Simulation summary

crystal & space group & system & functional & remark & result \\
\hline
aqueous conversion of [Te(C2H3O2)(OH)3(H2O)2] (octahedral, singlet, ligand bound by 1 carboxyl O) to [Te(C2H3O2)(OH)3(H2O)] (square pyramidal, singlet, ligand bound by 1 carboxyl O) & - & balanced by liquid water; ligand, in any protonation state: acetate & ωB97M-V/SMD//B3LYP-D4 with 12 explicit outer waters and a learned potential's vibrations & not checked against measurements; unsure by about 10 kJ/mol & standard-state Gibbs free energy change (25 °C) 18.0 kJ/mol \\
a-In-Zn-O (cation ratio In:Zn = 1:5) & - & O vacancy holding one H (charge 0; as H on metal; the missing O was bonded to 3 In; nearest metals In at 2.1 Å, In at 2.2 Å, In at 2.8 Å, In at 3.5 Å and Zn at 3.6 Å) & LAK on r2SCAN geometries & not checked against measurements; a learned potential made the glass; it may ionize in a larger cell; this form is never the stable one in HSE06 & RMS field spread σB of the whole In, Ga and H EPR hyperfine pattern about its center of gravity 671.2 mT; standard deviation σ of the entire In, Ga and H hyperfine pattern in ESR after removing the nucleus with the largest contribution 5.7 mT; spin participation ratio (as a fraction of a cell of about 150 atoms) 0.032 \\
zinc-blende BP & F-43m & Ir on B's site & HSE06 & - & closest iridium–phosphorus distance, charge state +1 2.19 Å; displacement of Ir from the lattice site in charge state +1 0.09 Å; closest iridium–phosphorus distance, charge state 0 2.16 Å; displacement of Ir from the lattice site in charge state 0 0.28 Å; closest iridium–phosphorus distance, charge state -1 2.17 Å; displacement of Ir from the lattice site in charge state -1 0.28 Å \\
zircon-type ZrSiO₄ & - & Y incorporated on the Zr sublattice (YZr), charge 0, spin 1/2, about C1 symmetry, nucleus: Si with 4 O at 1.60 to 1.66 Å, 1.66 Å from the atom with the most spin & HSE06 & the defect's images may have set the spin's place; the isotropic part lacks core polarization & Fermi-contact hyperfine coupling a for silicon-29 23.6 MHz; ²⁹Si dipolar hyperfine coupling T (A∥ = a_iso + 2T) -0.86 MHz \\